Calculated properties

Within MACE-MPA-0 (machine-learned potential), SrInGaSe₄ (I222) is found to have a volume of 29.2 Å³ per atom.

TaNbCN (Imm2) was studied in rMS-RPBEl, where its density of states within about 0.2 eV of the Fermi level equals 0.592 states/eV per atom, its mean Fermi velocity equals 3.131 10⁵ m/s, its Drude plasma energy (mean over directions) equals 4.227 eV and its resistivity times mean free path, ρλ (mean over directions) equals 9.868 10⁻¹⁶ Ω m².

Within rSCAN, Pt₂Ga₂Al (P3̄m1) (same cell size and shape as Ni₂Ga₂Al) is found to have a density of states within about 0.2 eV of the Fermi level of 0.147 states/eV per atom.

Cd₄MgBeS₂Se₄ (Cm) was studied in DFT-r2SCAN, where its mean electron effective mass equals 0.16 electron masses.

AuRh (P-6m2) was studied in DFT-r2SCAN (remark: without LO-TO splitting), where its highest zone-center phonon frequency equals 189 cm⁻¹.

Within DFT-r2SCAN, Pb₄Cd₂Se₃Te₃ (Cm) (remark: without LO-TO splitting) is found to have a highest zone-center phonon frequency of 139 cm⁻¹.

WPd3Cu2 (P4/mmm) was studied in DFT-r2SCAN, where its resistivity from phonons at 300 K (in the basal plane) equals 14.56 μΩ cm, its resistivity from phonons at 300 K (along c) equals 15.41 μΩ cm, its electron-phonon coupling constant λ equals 0.376 and its electrons' mean free path at 300 K equals 8.395 nm.

Within r2SCAN+D3(BJ), Ta₂O₅ (Cmmm) (shear strain of +3% between the [001] and [100] directions) is found to have an energy relative to the unstrained cell of 2.597 meV/atom and a shear stress of 2.021 GPa.

Rb₃KSe₂ (P4̄m2) was studied in DFT (LDA), where its formation energy equals -1.11 eV per atom.

Nb4CN (P-3m1) was studied in DFT-r2SCAN, where its resistivity at 300 K equals 22.9 μΩ cm.

Within DFT-HSE06, Ba2AuP (Fm-3m) (-0.75% biaxial strain in the (111) plane) is found to have a calculated smallest direct gap of 1.304 eV.

TiAgAl (P6₃/mmc) was studied in DFT-r2SCAN, where its density of states within about 0.2 eV of the Fermi level equals 0.903 states/eV per atom.

Within DFT-HSE06, PdFeOTe (P4/nmm) is found to have a net magnetic moment of 1.09 μB per atom.

Within DFT-r2SCAN, LiHg2BSe4 (I-4) (-3% biaxial strain in the (001) plane) (remark: doubtful) is found to have a static dielectric constant of 15.6.

Within HISS, LiMgCuSn (F-43m) is found to have a calculated band gap of 0.00 eV.

NiGe (P2₁3) (same cell size and shape as NiSi) was studied in PET-MAD-S 1.6 (machine-learned potential) (remark: without LO-TO splitting), where its highest zone-center phonon frequency equals 326 cm⁻¹.